First-principles data

r2SCAN ΔSCF predicts that an O atom (neighbours Ga at 1.86 Å (which has 4 O), Ga at 1.88 Å (4 O), Zn at 1.98 Å (4 O); 2.56 Å from the defect) at interstitial H (charge -1; as H on metal; nearest metals Ga at 1.6 Å, Ga at 2.1 Å, Zn at 3.3 Å, In at 3.3 Å and Ga at 3.3 Å) in amorphous InGaZnO4 (remark: not checked against measurements; a learned potential made the glass; usually not the lowest form at this charge; without the cell's charged background, about 0.2 eV higher per unit of positive charge) has a ΔBE(O 1s) relative to the O mean in the defect-free film of -0.25 eV.